hexagonal RuYP [P6̄2m, #189] by DFT-r2SCAN → plasma energy 3.97 eV, Fermi velocity vF (rms) 6.15 ×10⁵ m/s, ρλ 19.8 ×10⁻¹⁶ Ω m², minimum plasma frequency 1.25 eV, largest principal plasma frequency 6.64 eV, best-axis ρλ 7.29 ×10⁻¹⁶ Ω m²